Computed values

## MnIn4SnS8 in R3m, at 600 K
r²SCAN results
percentage ratio of third-order to harmonic forces under classical thermal sampling: 28
Γ_4ph as a percentage of Γ_total for heat-carrying phonons: 13
percentage of lattice thermal conductivity from wave-like tunnelling: 24

## L12 MnPt3 in Pm-3m, at 600 K
r²SCAN results
percentage ratio of third-order to harmonic forces under classical thermal sampling: 22
Γ_4ph as a percentage of Γ_total for heat-carrying phonons: 11
percentage of lattice thermal conductivity from wave-like tunnelling: 4

## SbSiTe3 in R-3, at 600 K
r²SCAN+rVV10 results
percentage ratio of third-order to harmonic forces under classical thermal sampling: 26
Γ_4ph as a percentage of Γ_total for heat-carrying phonons: 12
percentage of lattice thermal conductivity from wave-like tunnelling: 14

## Y2O2Te in Fddd, at 300 K
r²SCAN results
percentage ratio of third-order to harmonic forces under classical thermal sampling: 15
Γ_4ph as a percentage of Γ_total for heat-carrying phonons: 6
percentage of lattice thermal conductivity from wave-like tunnelling: 5

## IrF4 in Fdd2, temp. 300 K
r²SCAN results
percentage ratio of third-order to harmonic forces under classical thermal sampling: 17
Γ_4ph as a percentage of Γ_total for heat-carrying phonons: 13
percentage of lattice thermal conductivity from wave-like tunnelling: 4

## Sr4Se3S in R-3m, at 300 K
r²SCAN+rVV10 results
percentage ratio of third-order to harmonic forces under classical thermal sampling: 19
Γ_4ph as a percentage of Γ_total for heat-carrying phonons: 12
percentage of lattice thermal conductivity from wave-like tunnelling: 2

## In2Te2Se in Cc, temp. 600 K
r²SCAN+rVV10 results
percentage ratio of third-order to harmonic forces under classical thermal sampling: 29
Γ_4ph as a percentage of Γ_total for heat-carrying phonons: 29
percentage of lattice thermal conductivity from wave-like tunnelling: 14

## YAlO3 in R-3c, temp. 300 K
r²SCAN results
percentage ratio of third-order to harmonic forces under classical thermal sampling: 12
Γ_4ph as a percentage of Γ_total for heat-carrying phonons: 23
percentage of lattice thermal conductivity from wave-like tunnelling: 16

## Zn2Mn(PO4)2 in P21/c, at 300 K
r²SCAN+U results
percentage ratio of third-order to harmonic forces under classical thermal sampling: 14
Γ_4ph as a percentage of Γ_total for heat-carrying phonons: 25
percentage of lattice thermal conductivity from wave-like tunnelling: 21

## coesite (SiO2) in C2/c, at 300 K
r²SCAN results
percentage ratio of third-order to harmonic forces under classical thermal sampling: 13
Γ_4ph as a percentage of Γ_total for heat-carrying phonons: 18
percentage of lattice thermal conductivity from wave-like tunnelling: 7

## Rb5CuO2Te in P4/mmm, temp. 300 K
r²SCAN+rVV10 results
percentage ratio of third-order to harmonic forces under classical thermal sampling: 27
Γ_4ph as a percentage of Γ_total for heat-carrying phonons: 18
percentage of lattice thermal conductivity from wave-like tunnelling: 11

## BiAlCrO6 in P42nm, at 600 K
r²SCAN results
percentage ratio of third-order to harmonic forces under classical thermal sampling: 19
Γ_4ph as a percentage of Γ_total for heat-carrying phonons: 6
percentage of lattice thermal conductivity from wave-like tunnelling: 16